Computed values

N12Pa6U (#148); r2SCAN meta-GGA; computed direct band gap 1.75 eV; computed energy gap including spin-orbit interaction 1.57 eV
Ba4O12PuRu3 (#166); r²SCAN+U; N(EF) 0.14 per eV per atom
Ga3Sr2 (#63); r2SCAN meta-GGA; first-neighbor distance r(Ga–Ga) 2.49 Å; nearest-neighbour Sr–Ga distance 3.31 Å
Au2MgNiO6 (#15); r²SCAN+U; Bader partial charge averaged over Mg sites 1.77 e; Bader partial charge averaged over Ni sites 1.44 e; Bader partial charge averaged over Au sites 1.29 e; Bader partial charge averaged over O sites -0.96 e
PaPuS4 (#123); HSE06 hybrid DFT; computed band gap Eg 0.88 eV
NaTlCaF6 (P42nm); r2SCAN meta-GGA; effective mass of electrons in the (001) plane 0.88 m0; c-axis electron effective mass 0.89 m0
HfTaSn (I4/mmm); r2SCAN meta-GGA; Hf 5d PDOS per atom integrated over occupied states 3.1; barycentre of the filled part of the Hf 5d band referenced to the Fermi energy -1.96 eV; Ta 5d PDOS per atom integrated over occupied states 4.1; barycentre of the filled part of the Ta 5d band referenced to the Fermi energy -1.92 eV; Sn 5s PDOS per atom integrated over occupied states 1.2; barycentre of the filled part of the Sn 5s band referenced to the Fermi energy -8.34 eV
YPd (Pnma); r2SCAN meta-GGA; Bader partial charge averaged over Y sites 1.64 e; Bader partial charge averaged over Pd sites -1.64 e
LaMn5O13Sr4 (#6); r²SCAN+U; compression modulus 134 GPa
AgCe3K4S8 (#166); r²SCAN+rVV10; atomic volume 26.3 Å³ per atom
(H3O)CdCl3 (Pnma); r²SCAN+rVV10; Cd 4d PDOS per atom integrated over occupied states 10; cadmium 4d band centre (filled states only, valence band top at zero) -6.47 eV; O 2p PDOS per atom integrated over occupied states 4.8; oxygen 2p band centre (filled states only, valence band top at zero) -6.98 eV; H 1s PDOS per atom integrated over occupied states 0.4; hydrogen 1s band centre (filled states only, valence band top at zero) -8.31 eV
Cu2HfSn (P63/mmc); r2SCAN meta-GGA; Cu 3d projected DOS at the Fermi level (states/eV per Cu atom) 0.049; Hf 5d projected DOS at the Fermi level (states/eV per Hf atom) 0.43; Sn 5s projected DOS at the Fermi level (states/eV per Sn atom) 0.021; Sn 5p projected DOS at the Fermi level (states/eV per Sn atom) 0.097
Ba5GaSi2 (#140); r2SCAN meta-GGA; magnetic moment 0.09 μB/atom
AlLa2Ni2 (#71); r2SCAN meta-GGA; La 5d projected DOS at the Fermi level (states/eV per La atom) 0.78; La 4f projected DOS at the Fermi level (states/eV per La atom) 0.096; Ni 3d projected DOS at the Fermi level (states/eV per Ni atom) 0.48; Al 3p projected DOS at the Fermi level (states/eV per Al atom) 0.64
In4PtYb (#63); r2SCAN meta-GGA; unscreened plasma frequency 4.30 eV; root mean square (RMS) electron velocity on the Fermi surface 6.17 ×10⁵ m/s; ρ·λ 17.2 ×10⁻¹⁶ Ω m²; lowest free-carrier plasma energy 3.42 eV; ħω_p (max) 4.93 eV; ρλ along the most favorable axis 13.4 ×10⁻¹⁶ Ω m²
Mg2Pd3Pt3 (#47); r2SCAN meta-GGA; nearest-neighbour Mg–Pd distance 2.77 Å; nearest-neighbour Pd–Pt distance 2.77 Å; first-neighbor distance r(Pt–Pt) 2.77 Å